DFT results

Within PBEsol, the neutral scandium vacancy (VSc) (site 2 of 2) in YSc₂AlN₄ [No. 160] (calculated in a cell of 32 atoms) (remark: doubtful: the moment doesn't fit the electron count, so bands are partly filled on this k-mesh) is found to have a net magnetic moment of the simulation cell (spin only) of 1.153 μB and a highest spin moment of any atom of 0.134 μB.
Silicon on the boron site (SiB) in GaAl₂BP₄ [No. 25] (site fraction 1/4) was studied in r2SCAN, where its lattice parameter along the a axis equals 3.704 Å, its b lattice parameter equals 3.758 Å, its c equals 10.61 Å, its average bond length at the dopant site (4 nearest neighbors) equals 2.333 Å and its volume change per atom equals 2.198 %.
Within PBEsol, a neutral S vacancy (next to 4 Zn) in MgZn2S3 [P3m1] (24-atom cell) is found to have a mean outward relaxation of the nearest neighbours around the defect of -0.197 Å and a largest displacement of a host atom of 0.620 Å.
hcp copper(0001) (slab thickness = 19.1 Å) was studied in PBE, where its workfunction equals 4.77 eV. In experiments on Cu (Fm-3m), the work function is 4.8 eV (photoelectric).